Formula  System  Theory  Remark  Mean polar displacement of Mg along a [Å]  Mean polar displacement of Mg along b [Å]  Mean polar displacement of Mg along c [Å]  Ionic polarization from formal charges [μC/cm²]
MgO:Be (rock salt, 1 Be_Mg in 16 f.u.)  (111) film at +2% biaxial strain, space group Cm, pseudocubic axes a ≤ b ≤ c  DFT (LDA)  not checked against measurements; includes local shifts around the defects  0.018  0.019  0.019  12.1
MgO:Be (rock salt, 2 Be_Mg in 16 f.u.)  one quasi-random cell, (001) film at -2% biaxial strain, space group P1, pseudocubic axes a ≤ b  DFT-PBEsol  not checked against measurements; includes local shifts around the defects  0.020  0.007  0.034  18.6